Computed values

Mn2FeB2 (P4/mbm), (110) surface, ending in B over Mn2B2 by DFT-r2SCAN => work function 5.17 eV
Sc4RuCu2Ga (R-3m), (0001) surface, ending in half a plane of Ga over Sc by DFT-r2SCAN => work function 3.83 eV
Y2Cu3Ga4Al(100) slab (P-4m2, tetragonal), terminated by YCuGa2Al over YCu2Ga2 by DFT-r2SCAN => work function 4.32 eV
Heusler LaAg2In(110) slab, terminated by LaAg2In over LaAg2In by DFT-r2SCAN => work function 3.38 eV
Sb2F13(012) slab (P-1, triclinic), terminated by F over F, Sb, F, F and F by r²SCAN+rVV10 (remark: The work function lies outside the usual range, so it may be wrong) => work function 11.00 eV
Au2NbVS4 (P-6m2), (0001) surface, ending in S over Nb by DFT-r2SCAN => work function 5.95 eV
Hf4Al11Si(010) slab (Pmmm, orthorhombic), terminated by Hf2Al6 over Hf2Al5Si by DFT-r2SCAN => work function 4.17 eV
Y3C2 (R-3m), (0001) surface, ending in Y over C by r²SCAN+rVV10 => work function 3.69 eV
YIr3Ga2 (P6/mmm), (11-21) surface, ending in half a plane of Ir over YIr2Ga2 by DFT-r2SCAN => work function 4.63 eV
WMoFeB2(011) slab (Imm2, orthorhombic), terminated by a half-occupied layer of Fe over MoB by DFT-r2SCAN => work function 4.03 eV
rock-salt LaSb (Fm-3m), (110) surface, ending in LaSb over LaSb by r²SCAN+rVV10 => work function 3.65 eV
η-carbide-type Ti4Ni2O(100) slab, terminated by 2 Ni over Ti by DFT-r2SCAN => work function 4.06 eV